First-principles data

r²SCAN with a full core hole run on amorphous phase of InGaZnO4 (270 K/ps quench), O atom (neighbours Zn at 2.01 Å (which has 4 O), Zn at 2.03 Å (4 O), Zn at 2.03 Å (4 O), In at 2.06 Å (5 O)), sample 5, generated by quenching, no defect introduced, smeared by 1 eV, energy axis anchored to the peak position measured for ZnO (remark: not checked against measurements; a learned potential made the glass) finished: O K-edge absorption cross section at the 1st of 4 peaks = 0.92 Mb, O K-edge XAS peak cross-section (peak 2 of 4) = 0.88 Mb, σ_peak (O K-edge XAS, peak 3 of 4) = 0.85 Mb, O K-edge NEXAFS peak height (absolute cross section, 4th of 4 peaks) = 0.39 Mb